TlBi11In20Se48 (F222) | HSEsol | calculated minimum direct band gap: 1.30 eV | theoretical density: 6.37 g/cm3 | decomposition energy ΔEd (compound minus competing phases): 93 meV/atom
BiCd2O2(AsO4) (Cmc21), treated as non-magnetic | DFT (r2SCAN) | calculated minimum direct band gap: 2.53 eV
α-Sr2Cu(BO3)2 | hybrid DFT (HSE06) | calculated minimum direct band gap: 4.32 eV
MgCdSi2As4 (I-4) | hybrid DFT (HSE06) | calculated minimum direct band gap: 1.90 eV | calculated band gap with SOC: 1.83 eV
Ba7Bi4O (C2/m) | hybrid DFT (HSE06) | calculated minimum direct band gap: 1.38 eV | calculated band gap with SOC: 1.08 eV
La3Cu3Sb4 (I-43d) | hybrid DFT (HSE06) | calculated minimum direct band gap: 0.56 eV | calculated band gap with SOC: 0.41 eV
beryllium chromite (Pnma) | hybrid DFT (HSE06) | calculated minimum direct band gap: 4.65 eV
In2TeSe2 (I41md) | HSEsol | calculated minimum direct band gap: 2.18 eV | calculated band gap with SOC: 2.00 eV | theoretical density: 5.03 g/cm3 | decomposition energy ΔEd (compound minus competing phases): 1 meV/atom
disilver oxalate (P21/c) | hybrid DFT (HSE06) | calculated minimum direct band gap: 4.06 eV | calculated band gap with SOC: 4.00 eV
SrYF5 (C2/c) | hybrid DFT (HSE06) | calculated minimum direct band gap: 9.49 eV
Sc2Se5O13 (P-1) | DFT (r2SCAN) | calculated minimum direct band gap: 3.64 eV | calculated band gap with SOC: 3.61 eV
ScCrTeO6 (P-31c) | hybrid DFT (HSE06) | calculated minimum direct band gap: 4.31 eV | theoretical density: 5.31 g/cm3 | decomposition energy ΔEd (compound minus competing phases): 21 meV/atom